DFT results

Ti2Pb3O7 (space group No. 139)
functional: DFT-PBEsol
lowest zone-centre optic mode frequency (negative when imaginary): -123.8 cm^-1

InAlO3 (space group No. 148)
functional: SevenNet-0 (machine-learned potential)
lowest zone-centre optic mode frequency (negative when imaginary): 129.6 cm^-1

GaBNP (space group No. 187), -0.5% biaxial strain parallel to (0001)
functional: DFT (LDA)
cell volume per atom: 15.0 A^3/atom

Ga2PAs (space group P3m1)
functional: DFT-PBEsol
remark: without LO-TO splitting
highest optical phonon frequency at Γ: 350 cm^-1